Simulation summary

## 3C-carborundum [#216], substitutional W impurity at the Si site, spin-polarized, total moment 1 μB at charge state +1 and 2 μB at charge state 0
HISS results
remark: such values missed their lab check
reorganization energy in charge state +1, from the optimized geometry of charge state 0: 0.35 eV
Huang-Rhys parameter for charge state +1, from the relaxed geometry of charge state 0: 4.1
effective phonon frequency ħΩ for charge state +1 in the +1/0 configuration coordinate diagram: 80 meV
reorganization energy in charge state 0, from the optimized geometry of charge state +1: 0.35 eV
Huang-Rhys parameter for charge state 0, from the relaxed geometry of charge state +1: 4.1
effective phonon frequency ħΩ for charge state 0 in the +1/0 configuration coordinate diagram: 78 meV

## A-lanthanum sesquioxide, substitutional Sn impurity at the La site, M_tot = 0 μ_B at q = -1, M_tot = 1 μ_B at q = -2, metastable state at q = -1
HISS results
remark: one charge is never the lowest (negative U); such values missed their lab check
reorganization energy in charge state -1, from the optimized geometry of charge state -2: 2.03 eV

## rutile tin(IV) oxide, substitutional Cr impurity at the Sn site, spin-polarized, total moment 1 μB at charge state +1 and 2 μB at charge state 0
HISS results
remark: the spin is unsure; such values missed their lab check
reorganization energy in charge state +1, from the optimized geometry of charge state 0: 0.85 eV
Huang-Rhys parameter for charge state +1, from the relaxed geometry of charge state 0: 20
effective phonon frequency ħΩ for charge state +1 in the +1/0 configuration coordinate diagram: 34 meV
reorganization energy in charge state 0, from the optimized geometry of charge state +1: 1.13 eV
Huang-Rhys parameter for charge state 0, from the relaxed geometry of charge state +1: 29
effective phonon frequency ħΩ for charge state 0 in the +1/0 configuration coordinate diagram: 34 meV

## monoclinic hafnium(IV) oxide, Sr-vacancy pair (Sr(Hf)–v(O)), 3-fold Hf-coordinated O site, mean distance 2.08 Å, total magnetic moment 1 μB for q = +1 and 0 μB for q = 0
DD-r2SCAN results
remark: one charge is never the lowest (negative U); from an extrapolated curve; such values missed their lab check
reorganization energy in charge state +1, from the optimized geometry of charge state 0: 1.16 eV
Huang-Rhys parameter for charge state +1, from the relaxed geometry of charge state 0: 33

## diamond cubic Si [Fd-3m], C on Si's site next to interstitial Na, net spin 0 μB at charge +1 and 1 μB at charge 0
hybrid DFT (HSE06) results
remark: one charge is never the lowest (negative U); the pair isn't bound at some charges; such values missed their lab check
reorganization energy in charge state +1, from the optimized geometry of charge state 0: 1.07 eV

## beta-trisilicon tetranitride, B-C pair (B(Si)–C(Si)), M_tot = 2 μ_B at q = +1, M_tot = 1 μ_B at q = 0, metastable state at q = +1
DD-r2SCAN results
remark: from an extrapolated curve; such values missed their lab check
reorganization energy in charge state +1, from the optimized geometry of charge state 0: 0.97 eV
Huang-Rhys parameter for charge state +1, from the relaxed geometry of charge state 0: 15

## BN (boron nitride) [#216], substitutional Zn impurity at the B site, spin-polarized, total moment 1 μB at charge state 0 and 0 μB at charge state -1
hybrid DFT (HSE06) results
remark: such values missed their lab check
reorganization energy in charge state 0, from the optimized geometry of charge state -1: 0.34 eV
Huang-Rhys parameter for charge state 0, from the relaxed geometry of charge state -1: 3.2
effective phonon frequency ħΩ for charge state 0 in the 0/-1 configuration coordinate diagram: 84 meV
reorganization energy in charge state -1, from the optimized geometry of charge state 0: 0.40 eV
Huang-Rhys parameter for charge state -1, from the relaxed geometry of charge state 0: 3.6
effective phonon frequency ħΩ for charge state -1 in the 0/-1 configuration coordinate diagram: 95 meV

## w-aluminium nitride, Sc-vacancy pair (Sc(Al)–v(Al)), spin-polarized, total moment 3 μB at charge state 0 and 2 μB at charge state -1
HISS results
remark: the spin is unsure; such values missed their lab check
reorganization energy in charge state 0, from the optimized geometry of charge state -1: 0.77 eV
Huang-Rhys parameter for charge state 0, from the relaxed geometry of charge state -1: 15
effective phonon frequency ħΩ for charge state 0 in the 0/-1 configuration coordinate diagram: 43 meV
reorganization energy in charge state -1, from the optimized geometry of charge state 0: 0.93 eV
Huang-Rhys parameter for charge state -1, from the relaxed geometry of charge state 0: 19
effective phonon frequency ħΩ for charge state -1 in the 0/-1 configuration coordinate diagram: 43 meV